formula	space group	system	theory	remark	result
fcc RuH	-	-	DFT-r2SCAN	-	heat of formation 0.15 eV/atom
Sc3InGaN5	Imm2	(010)-oriented surface, film thickness 4.5 Å	r2SCAN+rVV10	-	electron affinity χ 2.61 eV
In5AlAs4Sb2	P1	tin-for-antimony substitution (next to 1 Al and 3 In), 1 in every 4 substituted	DFT (LDA)	doubtful: it includes the strain energy of another functional's geometry	substitution energy 0.72 eV
VS2	P42/mnm	-	DFT (LDA)	-	computed E_g 0.00 eV
ordered Ge0.4Si0.6	C2/c	(001)-oriented surface, hydrogen-terminated film, 9.3 Å thick	DFT-r2SCAN	-	VBM depth below vacuum 4.96 eV
Mg3MnO4	I4/mmm	(100)-oriented surface, film thickness 6.4 Å	DFT-PBEsol	not the ground state	electron affinity χ 1.91 eV
Lu2Si2O7	C2/m	sulfur-for-oxygen substitution (site 3 of 3), 1 in every 28 substituted	r2SCAN+rVV10	-	substitution energy 4.10 eV
HfTi5N6	P4/mmm	neutral nitrogen monovacancy (site 3 of 4), 48-atom host supercell, chemical potentials taken from the elemental phases	DFT-PBEsol	-	E_f 2.85 eV